| Compound | Symmetry | System | Method | Result |
|---|---|---|---|---|
| CoAuSn4 | - | (10-10) film, t_film ≈ 8 Å, surface ∥ parent {211}_cubic | PBEsol | mean density of states in a window of roughly ±0.2 eV centred on E_F 0.605 states/eV per atom |
| CaZr5N6 | - | (010) film, t_film ≈ 15 Å, surface ∥ parent {110}_cubic | HSE06 | mean density of states in a window of roughly ±0.2 eV centred on E_F 0.254 states/eV per atom |
| BaSr2Ca4 | P3m1 | (11-20) surface, 10.0 Å film | AM05 | mean density of states in a window of roughly ±0.2 eV centred on E_F 0.996 states/eV per atom |
| ThPtAl | P-62m, hexagonal | - | TASK | mean density of states in a window of roughly ±0.2 eV centred on E_F 0.351 states/eV per atom |
| NiTi | P21/m | - | rMS-RPBEl | mean density of states in a window of roughly ±0.2 eV centred on E_F 0.563 states/eV per atom; avg. Fermi velocity v_F 2.526 10⁵ m/s |
| MgScRhPt | F-43m, cubic | - | HSE06 | mean density of states in a window of roughly ±0.2 eV centred on E_F 0.376 states/eV per atom; avg. Fermi velocity v_F 4.495 10⁵ m/s |
| W5Mo4 | C2/m, monoclinic | (100)-oriented surface, 4.7 Å thick layer | PBEsol | mean density of states in a window of roughly ±0.2 eV centred on E_F 1.297 states/eV per atom |
| CaY4Rh5 | P4/mmm, tetragonal | (101)-oriented surface, 10.0 Å thick layer | PBEsol | mean density of states in a window of roughly ±0.2 eV centred on E_F 0.575 states/eV per atom |